Within vdW-DF3-opt1, hexagonal Al2Ni3Ca in P6/mmm (remark: without LO-TO splitting) is found to have a highest zone-center phonon frequency of 393 cm⁻¹.